Simulation summary

MgTaPd6 (space group P4/mmm, no. 123) by TM => electronic density of states near the Fermi level (within about 0.4 eV) 0.541 states/eV per atom
ZrTiWSi2 (space group Cmmm, no. 65) by AM05 => electronic density of states near the Fermi level (within about 0.4 eV) 0.427 states/eV per atom
La6GeP2Te3 (space group P-1, no. 2) by SG4 => electronic density of states near the Fermi level (within about 0.4 eV) 0.389 states/eV per atom
CrFe2AlB4 (space group Pmmm, no. 47), Ge atom occupying an Al lattice site, 1 in 4 by PBEsol => electronic density of states near the Fermi level (within about 0.4 eV) 0.516 states/eV per atom, spin polarization near E_F -11.90 %, net spin magnetic moment per cell 9.671 μB, maximum site-projected spin moment 1.111 μB
Ti8C4N3O (space group R-3m, no. 166), neutral Ti vacancy (next to 3 C and 3 N), 32-atom cell by r²SCAN => electronic density of states near the Fermi level (within about 0.4 eV) 0.277 states/eV per atom
Hf3Zn3N (space group Fd-3m, no. 227), Al atom occupying a Zn lattice site (12-fold site), 1 in 12 by HSE06 => electronic density of states near the Fermi level (within about 0.4 eV) 0.470 states/eV per atom
D019 MoIr3, Ta atom occupying a Mo lattice site, 1 in 6 by HISS => electronic density of states near the Fermi level (within about 0.4 eV) 0.427 states/eV per atom
Ni2SnS4 (space group Fd-3m) by r²SCAN => electronic density of states near the Fermi level (within about 0.4 eV) 0.749 states/eV per atom
Y9Cu2Pd22Au3 (space group P1, no. 1), close pair by r²SCAN => electronic density of states near the Fermi level (within about 0.4 eV) 0.379 states/eV per atom, pair binding energy (negative = bound) 0.116 eV
Sr2Pd4Zn5 (space group Fmmm, no. 69) by SCAN+rVV10 => electronic density of states near the Fermi level (within about 0.4 eV) 0.333 states/eV per atom
Ta3NbC4 (space group R-3m, no. 166), Ti atom occupying a Ta lattice site (site 3 of 3), 5.56% Ti by r²SCAN => electronic density of states near the Fermi level (within about 0.4 eV) 0.317 states/eV per atom
Sr9YAg4Zn2 (space group Cm), far pair by r²SCAN => electronic density of states near the Fermi level (within about 0.4 eV) 0.819 states/eV per atom, pair binding energy (negative = bound) -0.049 eV